Calculated properties

the reaction W(CH3)2* + H* → W(CH3)* + CH4* on Si-terminated tetragonal WSi2(112) was studied in rev-vdW-DF2 (remark: this method missed its lab check; a much lower path may exist), where its activation barrier from the separately adsorbed reactants equals 1.23 eV.
transition state 1 in the aqueous-phase Ge–O scission of the GeO2 model cluster Ge(OH)3-OGeH3 by HF (3 further explicit waters, etchant at 1 mol/L, associative path; at this point: Ge-F forms and 2 H transfers) was studied in B3LYP-D4/C-PCM, where its Ge-O distance (bond to the leaving group) equals 1.778 Å, its magnitude of the imaginary frequency equals 126 cm-1, its Ge-F distance (forming bond) equals 2.330 Å and its angle between the forming bond and the bond to the leaving group equals 83 degrees.
Within DFT-PBEsol, an interstitial Mn atom (Mn_i) in cubic GaAs (most stable configuration on the diffusion path) (remark: the same calculation in r2SCAN missed its lab check) is found to have a relaxation volume (charge +2, Fermi level at the valence band top) of 16.0 Å³ and a relaxation volume (charge +2, Fermi level at the conduction band bottom) of 50.2 Å³.
Within PBEsol on r2SCAN geometries, an extra Mo atom in hydrogenated amorphous silicon, with 10% H (charge +1, Fermi level at mid-gap, mean over cells' lowest sites) (remark: not checked against measurements; a learned potential made the glass; the glass settled further in some cells; this method may prefer other sites) is found to have a solution energy (against bulk Mo) of 0.39 eV and a solution energy (against a free Mo atom) of -6.72 eV.